formula & space group & system & functional & remark & result \\
\hline
layered hexagonal (held flat) Ga0.75Sc0.25N with compensating vacancies on 4.17% of the cation sites and compensating vacancies on 4.17% of the N sites & - & cell and ions relaxed to zero stress, single Ga34Sc12N46 SQS cell & LDA & not checked against measurements & energy relative to the wurtzite phase 259.4 meV per formula unit \\
low-density a-InGaZnO4 model with ρ = 5.53 g·cm⁻³ & - & In atom (bonded to 5 O and 1 H; to 5 O without the defect; 2.02 Å from the defect) at interstitial H (charge -1; as H on metal; nearest metals In at 1.9 Å, In at 2.0 Å, Zn at 2.2 Å, Ga at 3.2 Å and Zn at 3.3 Å) & r2SCAN & such values missed their lab check, which had only other elements; a learned potential made the glass; usually not the lowest form at this charge & quadrupole coupling C_Q of ¹¹⁵In -166 MHz; field-gradient asymmetry η 0.53 \\
CoCp2 adsorbed on bare Si(100), with buckled dimers (p(2×2)) & - & adsorbed without dissociation, 0.85/nm² & RPBE-D3//r2SCAN+rVV10 & the same calculation in r2SCAN+rVV10 missed its lab check; partly dissociated, with a bond stretched by over 18% & adsorption energy (negative if bound) -2.11 eV \\
Si2H6 on the hydroxylated (-111) facet of monoclinic-phase HfO2 bearing both terminal (2.3 nm⁻²) and bridging (2.3 nm⁻²) OH & - & adsorbed without dissociation, 0.76/nm² & r2SCAN+rVV10 & - & shortest bond from adsorbate H to surface Hf 2.07 Å; shortest bond from adsorbate Si to surface O 1.72 Å; largest change in Si-H bond length on adsorption 0.238 Å; largest change in Si-Si bond length on adsorption 0.000 Å \\
am-SiO2 with a surface OH concentration of 4.1 per nm² & - & surface O atom (bonded to Si, and to Al of the adsorbate; level with the adsorbate-free surface's top heavy atom; one of 2 alike) beside the adsorbed product of the step O-H* + O-AlEt2* → (O)2AlEt* + C2H6 (earlier: AlEt3 monomer binds at O-H and loses Et as C2H6), adsorption density 0.69 nm⁻² & r2SCAN+rVV10 & one small patch, and a learned potential made the glass; the surface is metastable, as it has a lower form; the product may have lower forms & bond length O-Si 1.59 Å; bond length O-Al (to the adsorbate) 1.69 Å \\
Mo(NH2)I(ads) on β-Mo2N(001) (Mo/N-term.) & - & - & optB88-vdW//rev-vdW-DF2 & the same calculation in rev-vdW-DF2 missed its lab check; the program warned about an electronic state & formation energy (against Mo(s), HI(g), NH3(g) and H2(g)) -2.50 eV \\
amorphous indium gallium zinc oxide with an atomic ratio of In:Ga:Zn = 4:1:1 & - & In atom (neighbours O at 2.01, 2.12, 2.16, 2.16 and 2.21 Å; nearest metal In at 3.08 Å; 3.91 Å from the defect) at an O vacancy (charge +1; the missing O was bonded to 3 In and 1 Zn; nearest metals In at 2.2 Å, In at 2.3 Å, Zn at 2.6 Å, In at 2.6 Å and Ga at 3.3 Å) & LAK on r2SCAN geometries & a learned potential made the glass; it may ionize in a larger cell; this form is never the stable one in HSE06 & net s spin on the atom (in its PAW sphere) 0.006 electrons; net p spin on the atom (in its PAW sphere) 0.000 electrons; net d spin on the atom (in its PAW sphere) 0.001 electrons \\
NH2* → NH* + H* over Ir(111) with a NH precoverage of 7.8 per nm² & - & surface cell area 1.03 nm² & r2SCAN+rVV10//rev-vdW-DF2 & not checked against measurements & reaction energy (each species adsorbed separately) 0.16 eV \\
amorphous In-Ga-O with In:Ga = 1:1 & - & O atom (bonded to 1 In and 2 Ga; 3.70 Å from the defect) at interstitial H (charge +1; as a hydroxyl; nearest metals In at 2.7 Å, In at 2.7 Å, In at 2.9 Å, Ga at 2.9 Å and In at 3.0 Å) & HSE06 on r2SCAN geometries & such values missed their lab check; a learned potential made the glass & quadrupole coupling C_Q of ¹⁷O 6.56 MHz \\
aqueous conversion of [Ba(C6H5O7)(H2O)5]⁻ (distorted dodecahedral, singlet, ligand bound by 1 alcohol OH and 2 carboxyl O, protonated at coordinated alcohol O) to [Ba(C6H5O7)(H2O)7]⁻ (capped square antiprismatic, singlet, ligand bound by 2 carboxyl O, protonated at alcohol O) & - & balanced by liquid water; ligand, in any protonation state: citrate & ωB97M-V/SMD//B3LYP-D4 with no outer waters & not checked against measurements & standard Gibbs energy change at 25 °C 28.8 kJ/mol \\
gaseous Fe(CO)3(NCMe) & - & name: (acetonitrile)tricarbonyliron & ωB97M-V//ωB97X-D3(BJ) & - & Fe 3d share of the orbital emptied by vertical ionization 59 %; C 2p share of the orbital emptied by vertical ionization 20 %; O 2p share of the orbital emptied by vertical ionization 15 %; root-mean-square radius of the orbital emptied by vertical ionization 1.6 Å \\
TiAl & P4/mmm & N trapped at a vacancy of Al, N next to 1 Al and 4 Ti, including the vacancy's formation, N taken from NH3 with release of H2, removed Al referred to the pure element & PBEsol on rescaled r2SCAN geometries & not checked against measurements; run without spin, though r2SCAN would give the crystal moments & solution energy (without zero-point energy) 0.95 eV; solution energy (with zero-point energy from r2SCAN) 0.54 eV \\
bare Mo(110) substrate & - & ordered monolayer of the thiol C12H26S (R-SH → RS* + ½ H2, R = dodecyl), 1-molecule cell, 4.77 molecules/nm² & optB88-vdW on rev-vdW-DF2 geometries & not checked against measurements & reaction energy per molecule (from the uncoated surface and the gas, negative if favourable) -3.75 eV \\
clean platinum (111) surface & - & reaction MoO2Cl2 → MoO2Cl* + Cl* at a full inhibitor layer of acetylacetone (enol) (bound by Hacac → C5H7O2* + ½ H2; 2.4 per nm²), 1.67 nm² supercell & rev-vdW-DF2//r2SCAN+rVV10 & not checked against measurements; a higher saddle may lie on the way; an unconfirmed saddle; the inhibitors move aside, over an unknown barrier & transition-state energy (relative to the separated reactants) -0.14 eV; activation barrier (from the adsorbed state) 0.47 eV; shift of the transition-state energy by the inhibitor (inhibited less uninhibited surface, each at its best site) 0.96 eV \\
bare Cu2O(111) surface & - & Cl atom (bonded to Cu of the surface) of reacted HCl (split into Cl (on Cu) and H (on O)), adsorption density 0.81 nm⁻² & r2SCAN ΔSCF on r2SCAN+rVV10 geometries & its lab check passed, but had no case like this; another termination may be more stable; the surface is metastable, as it has a lower form; includes a rearrangement of the slab; other products may be lower & core-level Cl 2p3/2 binding energy (from the vacuum level of the adsorbate-free surface, calibrated to one measured line) 203.06 eV \\
initially bare NiSi(010), in the setting Pnma, whose b is the shortest axis, after adsorbing 10.6 F per nm² & - & reaction 1/2 F2(g) → F(surface), 1.13 nm² cell & r2SCAN+rVV10 & not checked against measurements; a rebuilt layer, which a real surface needn't reach; the starting surface has a lower form & mean reaction energy (from zero up to this coverage) -4.27 eV; mean reaction energy (from 7.1 per nm² up to this coverage) -3.81 eV \\
one N atom replacing one O atom in amorphous In-Zn oxide (In:Zn atomic ratio 1:2) & - & - & HSE06 & a learned potential made the glass; not checked against measurements, and a related check on crystals missed; a single hole may be bound too weakly & standard deviation over sites of the transition level (+1/0) 0.33 eV; standard deviation over sites of the transition level (0/-1) 0.31 eV; standard deviation over sites of the transition level above valence band (+1/0) 0.35 eV; standard deviation over sites of the transition level above valence band (0/-1) 0.35 eV \\
CH3 overlayer on Rh(111) & - & surface cell area 1.01 nm² & r2SCAN+rVV10//rev-vdW-DF2 & a forced packing, past saturation; the slab's lower magnetic state isn't used & mean adsorption energy per adsorbate (negative if bound) (10.9 per nm²) -1.54 eV; mean adsorption energy per adsorbate (negative if bound) (11.9 per nm²) -1.35 eV \\
hydroxylated α-Al2O3(0001), with 15.3 bridging OH per nm² & - & band of the bend of OH bonded to two Al (mixed with the rock of CH3 bonded to Si; the lower in wavenumber of 2 such; 2 modes per cell) at the reacting site after the step O-H* + SiMe2(NMe2)2 → O-SiMe2(NMe2)* + HNMe2, 1.4 nm² cell & PBEsol & not checked against measurements; the product may have lower forms; less sure, as it couples to atoms that were held & infrared intensity (per cell, field normal to the surface) 8.8 km/mol \\
wurtzite-type AlN with calcium substituted on 25% and zirconium on 25% of the cation sites & - & fully relaxed, one Al24Ca12Zr12N48 SQS, uniform switching through the layered hexagonal (P6_3/mmc) structure & r2SCAN+rVV10 & not checked against measurements & switching barrier 108.4 meV per formula unit; energy of the reversed state relative to the start, with the dopants left in place -7.3 meV per formula unit; spontaneous polarization (half the charge switched along c) 91.6 μC/cm² \\
tantalum metal & Im-3m, No. 229 & Ir at a substitutional site (IrTa) & LAK + defect scattering theory & - & residual resistivity in the dilute limit 2.54 μΩ cm per at.% \\
amorphous TiO2 with 4.1 OH per nm² & - & reaction O-H* + MoCl5 → O-MoCl4* + HCl at a full inhibitor layer of acetylacetone (enol) (bound by Hacac + OH* → C5H7O2* + H2O; 2.0 per nm²), less one molecule per cell,, 1.46 nm² cell & HSE06-D3(BJ)//r2SCAN+rVV10 & not checked against measurements; one patch of a glass that a learned potential made & transition-state energy (relative to the separated reactants) -1.28 eV; activation barrier (from the adsorbed state) 0.10 eV; shift of the transition-state energy by the inhibitor (inhibited less uninhibited surface, each at its best site) -0.16 eV; reaction energy (from the separated reactants to the adsorbed products) -1.65 eV; reaction energy (from the separated reactants to the separated products) -1.17 eV \\
monoclinic zirconium dioxide & P2_1/c, No. 14 & C–C complex (CO–CO), charge +4, at a 3-fold site of O, C1 symmetry, local vibrational mode: the highest of 3, shared by the defect's C and C & HSE06 at r2SCAN's lattice & its lab check passed, but had no case like this & harmonic wavenumber 1578 cm-1 \\
antiparallel bilayer of WSi2N4 sliding from AbBcBbA BaAcAaB to AbBcBbA CbBaBbC stacking & - & stacking sequence read from the bottom up, capital letters denote anions & optB86b-vdW & not checked against measurements & lattice constant (fixed at the lone layer's) 2.908 Å \\
electron-impact ion-pair formation from gas-phase Ga(NH2)3 yielding Ga(NH2)2⁺ and NH2⁻ & - & - & B2GP-PLYP-D3(BJ)//ωB97X-D3(BJ) & not checked against measurements & thermochemical threshold energy at 0 K 9.75 eV \\
gas-phase reaction Hf(OtBu)4 + HF → HfF(OtBu)3 + tBuOH & - & - & PBE0-D3(BJ) & - & magnitude of the transition state's imaginary frequency 186 cm-1; F-H distance in the transition state (breaking bond) 1.079 Å; Hf-O distance in the transition state (breaking bond) 2.074 Å; O-H distance in the transition state (forming bond) 1.275 Å; Hf-F distance in the transition state (forming bond) 2.376 Å \\
an extra Al atom in organosilicate glass (SiCOH) with one methyl group to three Si & - & charge 0, mean over cells' lowest sites & r2SCAN & the glass is a bond-switching model & Bader charge of Al 2.21 e; net spin moment 1 μB \\
zincblende zinc(II) selenide & - & Fe interstitial defect (Fe_i) & r2SCAN with HSE06 band edges & a lower state may be missing; such peaks were too low in GaN & emission peak if radiative (electron capture at charge +2) 1.02 eV \\
gaseous Sb(NH2) & - & name: amidoantimony & ωB97X-D3(BJ) & a ground state's spin is unsure & Hirshfeld charge on the Sb atom 0.12 e; Hirshfeld charge on the amido ligand -0.12 e; Hirshfeld spin population on the Sb atom 1.81; Hirshfeld spin population on the amido ligand 0.19 \\
amorphous In-Zn-O with In:Zn = 1:3 & - & O atom (of a hydroxyl; neighbours Zn at 1.94 Å (which has 4 O), Zn at 1.97 Å (4 O), Zn at 2.09 Å (4 O); H at 1.015 Å; 1.02 Å from the defect) at interstitial H (charge +1; as a hydroxyl; nearest metals Zn at 2.4 Å, Zn at 2.5 Å, Zn at 2.5 Å, Zn at 2.5 Å and In at 2.6 Å) & HSE06 ΔSCF on r2SCAN geometries & a learned potential made the glass; without the cell's charged background, about 0.2 eV higher per unit of positive charge & core-level O 1s binding-energy shift (relative to its element's mean in the defect-free film) 1.65 eV \\
the gas-phase abstraction ReF6 + H → ReF5 + HF & - & - & transition-state theory with Eckart tunneling on PBE0-D3(BJ)//ωB97X-D3(BJ) & not checked against measurements; strong spin-orbit coupling is left out & log10 of the rate constant in cm³ molecule⁻¹ s⁻¹ (100 °C, high-pressure limit) -11.8; log10 of the rate constant in cm³ molecule⁻¹ s⁻¹ (200 °C, high-pressure limit) -11.5; log10 of the rate constant in cm³ molecule⁻¹ s⁻¹ (300 °C, high-pressure limit) -11.2; log10 of the rate constant in cm³ molecule⁻¹ s⁻¹ (400 °C, high-pressure limit) -11.0 \\
gas-phase reaction ZrBr(NMe2)3 → Zr(NMe2)3 + Br & - & - & PBE0-D3(BJ) & not checked against measurements & bond dissociation enthalpy at 298 K 457.5 kJ/mol; reaction entropy at 298 K and 1 bar 137 J/(mol K) \\